Computed values

(2 1 1)-oriented ZnBeGe2N4 surface [I-4] / DFT-r2SCAN (remark: may be polar) / E_surf 2.36 J/m²
tetragonal thallium indium diselenide / r2SCAN+rVV10 / ΔEf -0.67 eV/atom
neodymium ruthenium boride (Nd2Ru5B4) [Fmmm], (1 3 0) facet / DFT-r2SCAN / E_surf 2.02 J/m²
ordered Zr0.5Ti0.5Ni3 [P6_3/mmc] / DFT-r2SCAN / magnetization M 0.00 μB per atom